First-principles data

| Formula | Space group | Case | Method | Remark | Result |
|---|---|---|---|---|---|
| Ga5AlSb6 | Pmm2 | Si substituting for Al, 1 in 4 | r2SCAN-L | doubtful: it includes the strain energy of another functional's geometry | substitutional energy 1.37 eV |
| Hf2Ir | I4/mmm | (001) surface, 5.2 Å film | PBEsol | - | surface energy 2.20 J m-2 |